Relaxed structures from a DFT study of Na on Zn's site at the Te core of the 30° Shockley partial in ZnTe (F-43m)

They can include metastable forms and reference structures, such as a clean host or a free molecule. Learned potentials proposed many of the starting structures, and made any amorphous part.

The defect in the dipole's cell (NaTe288Zn287, net moment 1 μB), relaxed in r2SCAN:
576
Lattice="23.1802 -21.2111 1.0321 21.8721 21.2111 -1.1864 0 0 17.2967" pbc="T T T"
Te 11.896 10.156 -0.564
Zn 14.396 11.01 -0.451
Zn 29.388 11.065 -0.528
Te 29.384 13.686 -0.49
Te 16.929 6.585 -0.388
Zn 26.926 7.527 -0.41
Te 19.41 10.125 -0.381
Te 26.906 10.159 -0.43
Zn 21.904 11.015 -0.376
Te 14.421 13.677 -0.444
Te 21.918 13.663 -0.352
Zn 16.932 14.54 -0.366
Zn 24.415 14.559 -0.383
Zn 24.519 3.981 -0.261
Te 24.454 6.62 -0.347
Zn 19.419 7.47 -0.349
Te 24.453 17.2 -0.307
Zn 19.506 18.093 -0.264
Te 22.055 3.079 -0.236
Zn 14.688 0.388 -0.051
Zn 22.228 0.439 -0.066
Zn 29.67 0.508 -0.069
Te 27.24 -0.45 -0.05
Te 24.94 -3.975 0.122
Zn 19.9 -3.095 0.108
Te 17.426 -3.984 0.169
Zn 27.431 -3.103 0.154
Te 30.053 -7.479 0.288
Te 32.58 -3.908 0.28
Te 15.01 -7.519 0.354
Zn 32.564 -6.606 0.376
Zn 12.457 -3.116 0.354
Zn 10.005 -6.64 0.581
Te 9.983 -4.032 0.645
Zn 35.12 -3.138 0.649
Te 40.166 -4.012 0.742
Zn 5.083 -3.115 0.83
Te 42.821 -0.461 0.904
Te 35.36 -0.448 0.941
Te 5.181 -0.478 0.988
Zn 2.738 0.458 1.042
Zn 40.361 0.452 0.957
Te 40.543 3.095 1.174
Zn 5.452 3.955 1.249
Zn 35.688 4.102 1.327
Te 35.677 6.71 1.4
Zn 33.168 0.734 1.54
Zn 8.118 7.515 1.454
Te 33.179 3.292 1.595
Zn 30.653 7.587 1.609
Te 30.65 10.203 1.619
Te 13.166 6.587 1.666
Te 28.194 6.651 1.746
Te 15.657 10.129 1.722
Zn 25.651 11.039 1.74
Zn 28.153 14.571 1.694
Zn 13.3 3.918 1.815
Zn 28.227 4.022 1.822
Te 20.701 6.606 1.823
Zn 15.654 7.463 1.76
Zn 23.184 7.498 1.812
Te 23.163 10.141 1.785
Zn 18.154 11.004 1.778
Te 18.176 13.662 1.797
Te 25.658 13.676 1.769
Zn 20.679 14.549 1.816
Te 10.933 2.882 1.853
Te 18.29 3.074 1.886
Te 25.785 3.088 1.909
Zn 20.768 3.958 1.907
Te 20.729 17.199 1.889
Zn 23.236 18.105 1.871
Te 16.013 -0.47 2.133
Te 23.503 -0.452 2.109
Te 30.968 -0.437 2.12
Zn 18.474 0.433 2.091
Zn 25.964 0.451 2.09
Zn 11.309 0.31 2.188
Te 26.091 -18.109 2.3
Zn 21.178 -17.211 2.305
Te 21.174 -3.978 2.277
Te 28.732 -3.963 2.342
Zn 16.161 -3.102 2.329
Zn 23.657 -3.098 2.267
Te 21.252 -14.567 2.383
Te 28.762 -14.584 2.393
Zn 23.765 -13.686 2.363
Te 23.779 -11.032 2.391
Zn 26.288 -10.16 2.412
Zn 18.787 -10.14 2.427
Te 18.754 -7.503 2.407
Te 26.271 -7.499 2.381
Zn 21.243 -6.622 2.36
Zn 28.774 -6.633 2.436
Zn 31.24 -3.116 2.391
Zn 16.31 -13.647 2.471
Te 16.292 -11.022 2.508
Te 31.29 -11.023 2.523
Zn 13.755 -6.655 2.53
Te 13.71 -4.037 2.488
Zn 33.807 -10.186 2.611
Te 33.823 -7.497 2.563
Zn 11.279 -10.146 2.673
Te 11.264 -7.529 2.715
Zn 36.342 -6.669 2.745
Te 36.393 -3.993 2.814
Zn 8.799 -3.099 2.862
Zn 38.93 -3.129 2.909
Te 6.306 -4.014 2.963
Te 8.88 -0.482 3.047
Te 39.09 -0.465 3.103
Zn 6.458 0.501 3.125
Zn 36.663 0.507 3.126
Zn 44.072 0.452 3.084
Te 1.478 -0.454 3.189
Zn 39.349 4.015 3.35
Te 6.805 3.123 3.405
Te 36.843 3.127 3.461
Zn 34.427 7.582 3.584
Zn 9.433 3.924 3.704
Te 9.356 6.594 3.657
Zn 31.883 4.133 3.775
Te 31.924 6.735 3.755
Zn 11.877 7.432 3.807
Te 11.881 10.122 3.762
Zn 29.39 11.065 3.798
Te 29.391 13.685 3.84
Te 16.946 6.603 3.942
Zn 26.927 7.527 3.913
Te 19.416 10.135 3.945
Te 26.908 10.159 3.894
Zn 14.385 10.99 3.874
Zn 21.91 11.023 3.95
Te 14.413 13.662 3.882
Zn 24.421 14.569 3.942
Te 14.601 3.054 4.012
Te 29.489 3.126 3.99
Te 24.454 6.621 3.976
Zn 19.434 7.484 3.98
Te 21.923 13.67 3.972
Zn 16.925 14.532 3.959
Te 24.462 17.211 4.015
Te 22.054 3.081 4.086
Zn 17.064 3.952 4.065
Zn 24.519 3.981 4.06
Zn 19.501 18.089 4.062
Te 19.765 -0.455 4.263
Te 27.239 -0.449 4.273
Zn 14.829 0.432 4.321
Zn 22.23 0.44 4.251
Zn 29.669 0.508 4.255
Te 24.938 -3.974 4.444
Zn 19.904 -3.095 4.429
Te 22.376 -18.111 4.467
Zn 24.888 -17.214 4.463
Te 24.996 -14.562 4.527
Zn 27.527 -13.703 4.549
Te 22.503 -7.501 4.526
Zn 25 -6.628 4.531
Te 17.432 -3.989 4.49
Zn 27.429 -3.101 4.477
Te 12.405 -0.54 4.47
Te 17.521 -14.561 4.618
Zn 20.024 -13.673 4.553
Te 20.028 -11.03 4.583
Te 27.538 -11.035 4.583
Zn 22.528 -10.15 4.55
Te 30.052 -7.483 4.62
Zn 17.494 -6.625 4.571
Te 32.579 -3.911 4.605
Zn 15.04 -10.15 4.683
Zn 30.048 -10.16 4.674
Te 15.014 -7.527 4.68
Zn 32.563 -6.609 4.701
Zn 12.47 -3.152 4.665
Te 12.539 -11.012 4.817
Zn 10.019 -6.661 4.905
Te 10.007 -4.05 4.98
Zn 35.119 -3.14 4.973
Te 40.162 -4.019 5.067
Zn 5.093 -3.088 5.136
Te 42.813 -0.464 5.232
Te 5.204 -0.441 5.269
Te 35.358 -0.449 5.265
Zn 40.355 0.451 5.283
Zn 10.049 0.34 5.388
Zn 2.749 0.464 5.352
Te 40.535 3.095 5.501
Zn 5.549 3.966 5.58
Zn 35.685 4.101 5.649
Te 35.676 6.709 5.723
Zn 8.124 7.442 5.829
Zn 33.167 0.734 5.863
Te 10.6 2.964 5.884
Te 33.177 3.292 5.918
Zn 30.655 7.586 5.933
Te 30.653 10.202 5.944
Te 13.13 6.52 6
Te 15.639 10.101 6.046
Zn 28.144 14.572 6.017
Zn 13.15 3.819 6.076
Zn 28.227 4.023 6.146
Te 20.71 6.61 6.15
Te 28.194 6.652 6.071
Zn 15.629 7.427 6.086
Zn 23.191 7.501 6.138
Te 23.165 10.143 6.11
Zn 18.141 10.99 6.103
Zn 25.653 11.037 6.065
Te 18.17 13.651 6.121
Te 25.653 13.673 6.093
Zn 20.675 14.544 6.139
Te 18.335 3.07 6.241
Te 25.786 3.09 6.233
Zn 20.802 3.965 6.247
Te 20.731 17.196 6.212
Zn 23.239 18.107 6.191
Te 23.502 -0.451 6.431
Te 30.968 -0.437 6.444
Zn 18.527 0.427 6.425
Zn 25.963 0.453 6.413
Te 16.079 -0.475 6.488
Te 26.168 -18.102 6.594
Zn 21.167 -17.208 6.636
Te 21.175 -3.977 6.6
Zn 23.657 -3.096 6.59
Te 21.247 -14.563 6.707
Te 28.763 -14.582 6.724
Zn 23.758 -13.677 6.687
Te 23.772 -11.026 6.715
Zn 26.281 -10.157 6.733
Zn 18.786 -10.139 6.75
Te 18.753 -7.502 6.731
Te 26.268 -7.496 6.703
Zn 21.242 -6.621 6.683
Te 28.73 -3.959 6.666
Zn 16.169 -3.113 6.652
Zn 31.239 -3.117 6.716
Zn 16.309 -13.649 6.795
Te 31.301 -11.078 6.841
Te 16.292 -11.024 6.832
Zn 28.77 -6.627 6.76
Te 13.718 -4.037 6.821
Zn 33.804 -10.197 6.936
Te 33.819 -7.509 6.886
Zn 13.761 -6.651 6.853
Zn 11.281 -10.145 7
Te 11.27 -7.529 7.048
Zn 36.338 -6.676 7.069
Te 36.389 -3.999 7.138
Zn 8.768 -3.095 7.15
Zn 38.925 -3.133 7.233
Te 6.285 -4.016 7.279
Te 39.085 -0.468 7.427
Zn 44.078 0.454 7.401
Te 8.875 -0.535 7.5
Te 1.488 -0.449 7.502
Zn 6.475 0.412 7.454
Zn 36.659 0.506 7.451
Zn 39.338 4.017 7.673
Te 6.758 3.064 7.768
Te 36.835 3.126 7.785
Zn 34.428 7.579 7.909
Zn 9.349 3.795 8.019
Te 9.357 6.514 8.013
Zn 31.884 4.132 8.101
Te 31.925 6.734 8.08
Zn 11.86 7.419 8.137
Te 11.874 10.108 8.085
Zn 29.392 11.067 8.121
Zn 26.93 7.529 8.239
Te 26.91 10.161 8.218
Zn 14.38 10.981 8.197
Te 14.41 13.655 8.204
Te 29.392 13.687 8.158
Te 14.508 3.012 8.283
Te 29.489 3.126 8.315
Te 16.932 6.586 8.263
Te 24.458 6.622 8.303
Zn 19.424 7.472 8.301
Te 19.41 10.126 8.268
Zn 21.905 11.018 8.273
Te 21.92 13.666 8.296
Zn 16.922 14.528 8.282
Zn 24.418 14.565 8.265
Te 24.459 17.208 8.339
Te 22.072 3.079 8.42
Zn 16.983 3.928 8.353
Zn 24.532 3.984 8.39
Zn 19.5 18.089 8.382
Te 12.334 -0.565 8.558
Te 19.784 -0.458 8.605
Te 27.237 -0.447 8.598
Zn 14.739 0.356 8.627
Zn 22.245 0.438 8.584
Zn 29.668 0.508 8.578
Te 22.4 -18.109 8.775
Zn 24.926 -17.214 8.755
Te 24.994 -14.561 8.843
Te 17.438 -3.991 8.819
Te 24.937 -3.973 8.769
Zn 19.91 -3.1 8.757
Zn 27.427 -3.098 8.801
Te 17.518 -14.56 8.944
Zn 20.02 -13.669 8.877
Zn 27.516 -13.694 8.878
Te 20.025 -11.027 8.908
Te 27.535 -11.029 8.901
Zn 22.524 -10.145 8.876
Te 22.501 -7.497 8.851
Te 30.052 -7.489 8.934
Zn 17.497 -6.626 8.899
Zn 24.998 -6.626 8.854
Te 32.579 -3.914 8.928
Zn 15.043 -10.153 9.008
Zn 30.051 -10.167 8.978
Te 15.018 -7.531 9.003
Zn 32.562 -6.613 9.024
Zn 12.475 -3.103 9.011
Te 12.541 -11.016 9.141
Zn 10.017 -6.643 9.233
Te 10.002 -4.037 9.293
Zn 35.118 -3.143 9.297
Te 40.161 -4.021 9.39
Zn 5.088 -3.091 9.466
Te 42.816 -0.464 9.549
Te 35.358 -0.451 9.591
Te 5.18 -0.444 9.607
Zn 40.357 0.45 9.603
Zn 2.73 0.466 9.681
Te 40.534 3.094 9.815
Zn 5.51 3.974 9.918
Zn 35.685 4.101 9.976
Te 35.676 6.709 10.05
Zn 8.105 7.473 10.133
Zn 33.167 0.733 10.189
Te 10.695 2.984 10.208
Te 33.178 3.291 10.244
Te 13.151 6.574 10.327
Zn 30.655 7.587 10.258
Te 30.652 10.202 10.268
Zn 28.154 14.575 10.335
Zn 13.18 3.902 10.383
Te 28.195 6.651 10.396
Zn 15.65 7.451 10.411
Te 15.647 10.118 10.372
Te 23.165 10.143 10.432
Zn 18.147 10.998 10.426
Zn 25.653 11.041 10.387
Te 18.171 13.656 10.444
Te 25.659 13.678 10.415
Te 18.306 3.069 10.534
Zn 28.231 4.023 10.474
Te 20.703 6.608 10.472
Zn 23.187 7.5 10.461
Zn 20.675 14.546 10.463
Te 20.726 17.197 10.535
Zn 23.233 18.105 10.513
Te 25.791 3.089 10.563
Zn 20.78 3.961 10.557
Zn 11.173 0.34 10.664
Zn 18.504 0.429 10.745
Zn 25.968 0.452 10.742
Te 16.055 -0.479 10.797
Te 23.509 -0.452 10.765
Te 30.967 -0.437 10.767
Te 26.141 -18.1 10.917
Zn 21.164 -17.207 10.935
Te 21.178 -3.978 10.931
Zn 23.66 -3.098 10.918
Te 21.247 -14.563 11.027
Te 28.75 -14.573 11.043
Zn 23.758 -13.676 11.008
Te 23.773 -11.024 11.036
Te 26.268 -7.494 11.026
Zn 21.244 -6.622 11.012
Te 28.73 -3.961 10.987
Zn 16.175 -3.111 10.981
Zn 31.239 -3.116 11.038
Zn 16.309 -13.648 11.122
Zn 26.281 -10.154 11.057
Zn 18.787 -10.14 11.078
Te 18.755 -7.503 11.06
Zn 28.771 -6.63 11.078
Te 13.728 -4.051 11.13
Te 31.295 -11.058 11.152
Te 16.292 -11.024 11.16
Te 33.82 -7.509 11.209
Zn 13.763 -6.665 11.176
Zn 11.282 -10.15 11.323
Zn 33.806 -10.198 11.262
Te 11.271 -7.535 11.367
Zn 36.34 -6.676 11.393
Te 36.391 -3.999 11.462
Zn 8.804 -3.106 11.493
Te 6.306 -4.008 11.598
Zn 38.928 -3.133 11.557
Te 8.855 -0.483 11.692
Zn 44.069 0.451 11.725
Te 1.477 -0.454 11.828
Te 39.09 -0.468 11.751
Zn 6.435 0.508 11.764
Zn 36.663 0.506 11.774
Zn 39.35 4.015 11.997
Te 6.765 3.124 12.079
Te 36.843 3.127 12.109
Zn 34.428 7.581 12.234
Zn 9.383 3.941 12.278
Te 9.341 6.611 12.317
Zn 31.886 4.133 12.426
Te 31.925 6.735 12.404
Te 11.878 10.125 12.414
Zn 29.39 11.069 12.444
Zn 11.865 7.436 12.475
Te 26.908 10.161 12.541
Zn 14.383 10.989 12.527
Te 14.414 13.661 12.53
Te 29.389 13.69 12.484
Te 14.542 3.053 12.58
Te 29.491 3.125 12.641
Te 16.936 6.597 12.591
Te 24.455 6.621 12.625
Zn 19.427 7.479 12.627
Zn 26.927 7.528 12.562
Te 19.412 10.13 12.592
Zn 21.906 11.019 12.597
Te 21.919 13.666 12.619
Zn 16.925 14.531 12.608
Zn 24.416 14.563 12.588
Te 22.055 3.08 12.737
Zn 17.016 3.944 12.672
Zn 24.52 3.982 12.712
Te 24.453 17.204 12.659
Zn 19.503 18.09 12.71
Te 19.77 -0.456 12.926
Te 27.24 -0.45 12.925
Zn 14.802 0.435 12.942
Zn 22.233 0.44 12.907
Zn 29.67 0.507 12.905
Te 12.386 -0.537 12.974
Te 22.362 -18.111 13.088
Zn 24.867 -17.206 13.058
Te 17.436 -3.99 13.148
Te 24.94 -3.975 13.096
Zn 19.907 -3.096 13.083
Zn 27.43 -3.102 13.126
Te 24.991 -14.557 13.163
Zn 20.024 -13.673 13.202
Zn 27.519 -13.689 13.211
Te 20.028 -11.03 13.234
Te 27.535 -11.024 13.223
Zn 22.529 -10.15 13.203
Te 22.504 -7.501 13.178
Zn 17.496 -6.625 13.225
Zn 25.001 -6.629 13.181
Te 32.58 -3.91 13.25
Te 17.522 -14.561 13.268
Zn 15.041 -10.15 13.335
Zn 30.049 -10.157 13.3
Te 15.016 -7.527 13.333
Te 30.052 -7.48 13.254
Zn 32.563 -6.607 13.345
Zn 12.467 -3.138 13.28
Te 12.54 -11.013 13.468
Zn 10.02 -6.659 13.55
Te 10.007 -4.047 13.619
Zn 35.12 -3.139 13.62
Te 40.163 -4.019 13.715
Zn 5.083 -3.107 13.774
Te 5.192 -0.468 13.901
Te 42.818 -0.464 13.879
Te 35.36 -0.448 13.913
Zn 40.36 0.451 13.93
Zn 10.117 0.414 13.97
Zn 2.741 0.461 13.997
Te 40.54 3.094 14.145
Zn 5.418 3.979 14.202
Zn 35.69 4.101 14.299
Te 10.612 2.974 14.363
Te 35.678 6.709 14.373
Zn 33.169 0.735 14.513
Zn 8.123 7.497 14.501
Te 33.181 3.292 14.569
Zn 30.654 7.588 14.581
Te 30.651 10.204 14.591
Zn 13.105 3.808 14.658
Te 13.122 6.524 14.652
Te 28.193 6.652 14.719
Zn 15.615 7.426 14.735
Te 15.642 10.103 14.696
Zn 25.651 11.037 14.712
Te 25.653 13.673 14.739
Zn 28.145 14.576 14.663
Zn 28.226 4.023 14.796
Te 20.704 6.607 14.796
Zn 23.187 7.498 14.785
Te 23.163 10.141 14.757
Zn 18.141 10.99 14.75
Te 18.172 13.652 14.769
Zn 20.676 14.544 14.788
Zn 23.24 18.105 14.841
Te 18.302 3.072 14.863
Te 25.784 3.089 14.883
Zn 20.777 3.961 14.884
Te 20.731 17.196 14.861
Te 16.04 -0.465 15.124
Te 23.502 -0.452 15.087
Te 30.97 -0.437 15.093
Zn 18.496 0.433 15.069
Zn 25.963 0.451 15.065
Te 26.073 -18.103 15.202
Zn 23.658 -3.098 15.242
Zn 21.174 -17.21 15.275
Zn 23.762 -13.684 15.336
Zn 21.244 -6.622 15.336
Te 21.176 -3.978 15.255
Te 28.732 -3.961 15.313
Zn 16.155 -3.103 15.297
Te 21.25 -14.566 15.354
Te 28.759 -14.571 15.366
Zn 16.312 -13.648 15.446
Te 23.778 -11.03 15.364
Zn 26.286 -10.158 15.386
Zn 18.789 -10.14 15.402
Te 18.755 -7.503 15.385
Te 26.271 -7.497 15.352
Zn 28.774 -6.63 15.404
Zn 31.241 -3.116 15.363
Te 16.294 -11.023 15.485
Te 31.292 -11.033 15.474
Te 33.822 -7.494 15.532
Zn 13.754 -6.638 15.496
Te 13.701 -4.022 15.455
Zn 33.804 -10.181 15.588
Zn 11.28 -10.142 15.648
Te 11.266 -7.525 15.696
Zn 36.341 -6.667 15.716
Te 36.392 -3.992 15.785
Zn 8.773 -3.089 15.789
Te 6.285 -4.011 15.925
Zn 38.929 -3.129 15.881
Te 8.863 -0.512 16.044
Te 39.09 -0.465 16.076
Zn 6.397 0.411 16.113
Zn 36.663 0.507 16.099
Zn 44.083 0.452 16.051
Te 1.494 -0.453 16.155
Te 6.486 3.008 16.348
Zn 39.35 4.015 16.323
Te 36.844 3.127 16.435
Te 9.363 6.648 16.648
Zn 34.428 7.581 16.557
Zn 31.884 4.133 16.749
Te 31.925 6.735 16.727
Zn 11.841 7.474 16.775
Te 14.486 3.033 16.913
Na 9.282 3.654 16.881
Te 29.489 3.126 16.963
Zn 16.965 3.923 16.988
Te 19.762 -0.453 17.249
Te 12.273 -0.569 17.264
Te 22.387 -18.111 17.427
Zn 24.911 -17.221 17.412
Te 24.997 -14.568 17.493
Zn 20.026 -13.674 17.527
Zn 27.523 -13.7 17.529
Zn 22.531 -10.151 17.526
Te 22.506 -7.502 17.5
Zn 17.492 -6.62 17.547
Zn 25.002 -6.63 17.505
Te 17.523 -14.562 17.593
Te 20.03 -11.031 17.557
Te 27.54 -11.031 17.552
Zn 30.052 -10.157 17.63
Zn 15.04 -10.144 17.656
Te 12.54 -11.013 17.789
